r2SCAN run on InGaZnO₄ in the amorphous phase, O atom (bonded to 2 In, 1 Ga and 1 Zn; 2.85 Å from the defect) at interstitial H (charge +1; as a hydroxyl; nearest metals Zn at 2.2 Å, Ga at 2.4 Å, In at 2.7 Å, Ga at 2.8 Å and In at 2.9 Å) (remark: such values missed their lab check; a learned potential made the glass) finished: ¹⁷O quadrupolar coupling constant C_Q = -1.61 MHz, EFG asymmetry parameter η = 0.87
LAK on r2SCAN geometries run on a-In-Zn-O (cation ratio In:Zn = 1:3), O atom (bonded to 2 In and 2 Zn at 1.95 to 2.25 Å), defect-free, melt-quenched sample 1 (remark: such values missed their lab check; a learned potential made the glass) finished: ¹⁷O quadrupolar coupling constant C_Q = 3.65 MHz